First-principles data

Within HSE06+D3(BJ), a 2D form of VSn₂Se₆ (C2/m, No. 12) (2-layer slab) is found to have a largest atomic spin magnetic moment of 1.456 μB.
Within PBEsol, a gold-on-palladium substitution (site 2 of 4) in Fe₂Pd₉Bi (P4/mmm, No. 123) (1-in-18 replacement) is found to have a density of states within about 0.4 eV of the Fermi energy of 0.883 states/eV per atom, a spin polarization P close to the Fermi level of -46.70 %, a total spin moment m_s of the cell of 17.64 μB and a largest atomic spin magnetic moment of 3.392 μB.
HfNbCN (P4mm, No. 99) was studied in PBEsol, where its E_form equals -1.19 eV/atom.
The (110) surface of Fe5Pt4Ni (Pmmm) (8.6 Å film) was studied in r²SCAN (remark: doubtful: it includes the strain energy of another functional's geometry), where its γ_surf equals 1.90 J m⁻².
Within WC, a hafnium-on-titanium substitution (8-fold site) in hexagonal pentatitanium trisilicide (1-in-30 replacement) is found to have a density of states within about 0.4 eV of the Fermi energy of 0.717 states/eV per atom.
Within PBEsol, a neutral cesium interstitial in CsTe₂O₆ (Fd-3m, No. 227) (36-atom simulation cell, with respect to the elemental phases) is found to have an E_f of 0.45 eV.
A (1 1 0)-oriented surface of GaNbO₄ (gallium niobate) (I4₁md, No. 109) (slab thickness = 4.6 Å) was studied in HSEsol, where its electron affinity χ equals 4.09 eV.
Within r²SCAN, a (1 1 0)-oriented surface of Sr₃Cu₂In₄ (C2/m, No. 12) (slab thickness = 17.2 Å) is found to have an average nearest-neighbor distance of 2.889 Å, a slab thickness d between the centres of the outermost atoms of 15.49 Å and a shortest nearest-neighbor distance of 2.650 Å.
A lead-on-aluminum substitution in Y₂InAlN₄ (Pm, No. 6) (1-in-4 replacement) was studied in HSE06, where its calculated largest energy gap near the Fermi level equals 0.562 eV, its calculated HOMO-LUMO gap equals 0.369 eV, its total spin moment m_s of the cell equals 1 μB and its largest atomic spin magnetic moment equals 0.264 μB.
Within AM05, ScIrCoB₂ (I-4m2, No. 119) is found to have a density of states within about 0.4 eV of the Fermi energy of 0.484 states/eV per atom.
A (10-11) slab of Al (aluminum) (~11 Å thick, outermost Al replaced by In) was studied in WC, where its density of states within about 0.2 eV of the Fermi energy equals 0.501 states/eV per atom.
A tantalum-on-tellurium substitution in a sheet of TeSe₂ (1-in-16 replacement) was studied in r2SCAN+D3(BJ)-ATM (remark: doubtful), where its substitution energy E_sub equals -2.58 eV.